DFT results

With r2SCAN, we obtain for an N vacancy with added 2 H near the interface of Al2O3 on GaN(0001) (6.2 Å into the GaN from interface 2, the N face, (000-1), of GaN against Al2O3) (remark: one site in one model; not checked against measurements) a binding energy (positive if bound) relative to 2 free H atoms (charge +2 before and after) of 4.02 eV, a binding energy (positive if bound) relative to 2 free H atoms (charge +1 before and after) of 4.43 eV, a binding energy (positive if bound) relative to 2 free H atoms (charge 0 before and after) of 4.06 eV, a binding energy (positive if bound) relative to 2 free H atoms (charge -1 before and after) of 4.12 eV, a binding energy (positive if bound) relative to 2 free H atoms (Fermi level at mid-gap of GaN) of 4.43 eV and a binding energy (positive if bound) relative to 2 free H atoms (Fermi level at the CBM of GaN) of 4.41 eV.
Calculations on a Ga vacancy with added 2 H near the interface of pseudomorphic Al0.25Ga0.75N on GaN(0001) (4.2 Å into the Al0.25Ga0.75N from interface 1, the Ga face, (0001), of GaN against Al0.25Ga0.75N) with HISS (remark: one site in one model; not checked against measurements) yield a binding energy (positive if bound) relative to 2 free H atoms (charge 0 before and after) of 9.82 eV, a binding energy (positive if bound) relative to 2 free H atoms (charge -1 before and after) of 9.87 eV, a binding energy (positive if bound) relative to 2 free H atoms (Fermi level at mid-gap of GaN) of 9.87 eV and a binding energy (positive if bound) relative to 2 free H atoms (Fermi level at the CBM of GaN) of 6.63 eV.
With HSE06, we obtain for a regular Si-Si bond with added 2 H near the interface of SiO2 on Si0.5Ge0.5(001) strained to Si (1.6 Å into the Si0.5Ge0.5 from interface 1) (remark: one site in one model; the passivant doesn't stay bonded at the defect; the defect moves or rebonds away from this site; its rebonding leaves an atom further out short of a bond; its depth differs with its charge; not checked against measurements) a binding energy (positive if bound) relative to 2 free H atoms (charge +1 before and after) of 3.93 eV.